Computed values

CuTeSeCl (space group P21/c) / an optimally tuned hybrid (PBE-based) / short-range HFX fraction αSR (tuned): 26.7 % / WF spread Ω for the orbital used to tune the hybrid: 0.54 Å²
AgMgGaSe3 (space group C222) / hybrid DFT (HSE06) / cell volume per atom: 25.5 A^3/atom
SrGaGeH (space group P3m1) / DFT (r2SCAN) / heat of formation: -0.59 eV per atom
orthorhombic C₄FeK₂O₄ (space group Fddd) / DFT (r2SCAN) / heat of formation: -0.97 eV per atom
cubic tin vanadium telluride Sn₁₅VTe₁₆ (space group Im-3m) / r2SCAN+rVV10 (remark: the magnetic order is undecided) / maximum local magnetic moment: 2.72 μB / spontaneous magnetization: 0.04 T / absolute value of the spin polarization at EF: 47 % / energy by which FM order is favored over the best competing order: -1 meV per magnetic atom
Ba2FeUO6 (space group Fm-3m), interstitial Se / r2SCAN+U / change in total cell magnetisation on addition of one selenium atom: 0.00 μB
trigonal intermetallic CdAl₂ (space group P-3m1) / DFT (r2SCAN) / cell volume per atom: 18.1 A^3/atom
Mg6AuIn3 (space group P4/mmm) / DFT (r2SCAN) / cell volume per atom: 21.8 A^3/atom